Computed values

- Li2UO4 [C2/m], temperature: 300: PBEsol PBEsol-BTE ratio of four-phonon to total scattering for heat-transporting modes at room temperature 9 %, PBEsol BTE phonon MFP at 50% thermal conductivity accumulation at room temperature 40.7 nm
- scandium orthotantalate [I-4m2, No. 119], temperature: 300: PBEsol PBEsol-BTE ratio of four-phonon to total scattering for heat-transporting modes at room temperature 10 %, PBEsol BTE phonon MFP at 50% thermal conductivity accumulation at room temperature 31.2 nm